| Compound | Space group | System | Method | Electron affinity (EA) [eV] |
|---|---|---|---|---|
| wurtzite AlP | P63mc | (10-10) surface, 10.1 Å film | PBE0@PBE | 3.27 |